DFT results

monoclinic AgInO8Te2 (No. 12), -1.5% isotropic strain within the (001) plane | GGA-PBEsol | cell volume per atom: 15.9 Å^3/atom
Be3HgS4 (Cmmm) | PET-OMat-S (machine-learned potential) (remark: without LO-TO splitting) | top zone-centre optical mode: 427 cm^-1
orthorhombic AlY2Zn (No. 44) | GGA-PBEsol (remark: without LO-TO splitting) | top zone-centre optical mode: 254 cm^-1
monoclinic Ca6SSe5 (No. 12) | LDA | directionally averaged hole effective mass (harmonic mean): 0.369 m0
monoclinic CaK2Te4Zn2 (No. 12) | r²SCAN | cell volume per atom: 32.9 Å^3/atom
LaSiAl3 (I4mm) | PET-MAD-S 1.6 (machine-learned potential) | cell volume per atom: 19.9 Å^3/atom
CaMg2Ag3 (P4/mmm) | r²SCAN | density of states N(E) averaged over approximately EF ± 0.2 eV: 0.367 states/eV per atom
orthorhombic Au2CuNiSn2 (No. 71), under 8 GPa | HSE06 | lowest q = 0 optical phonon frequency ν_opt (minus sign if imaginary): 51.46 cm^-1
trigonal AsGa3Sb2 (No. 156), under 2 GPa | r²SCAN | dilatation ΔV/V: -3.167 %
tetragonal Ba3CaSe4 (No. 123), -3% [110] uniaxial strain | GGA-PBEsol | ΔE vs. the undeformed cell: 9.846 meV/atom | σ_uniaxial (tensile > 0): -3.384 GPa
PtS (P42/m), +0.75% biaxial strain in the (001) plane | rev-vdW-DF2 | calculated bandgap: 0.20 eV; vs observed: unstrained PtS (P42/mmc): optical gap = 0.8 eV (300 K, direct)
hexagonal Mo2P3 (No. 187), +2.25% isotropic strain within the (0001) plane | PET-MAD-S 1.6 (machine-learned potential) | cell volume per atom: 16.0 Å^3/atom
chalcopyrite CuGaTe2 (I-42d), -1.5% uniaxial strain along [110] | DD-PBE0 | calculated direct gap Eg,dir: 0.866 eV; vs observed: unstrained CuGaTe2 (chalcopyrite, I-42d): band gap = 1.23 eV
rhombohedral C2HfV2 (No. 166) | HSE06 (remark: without LO-TO splitting) | top zone-centre optical mode: 653 cm^-1
Hg3ZnSeTe3 (Pmm2), +2.4% biaxial strain in the (001) plane | HISS | calculated bandgap: 0.57 eV
tetragonal CaInZn (No. 139) | WC (remark: doubtful: it includes the strain energy of another functional's geometry) | formation enthalpy: -0.30 eV/atom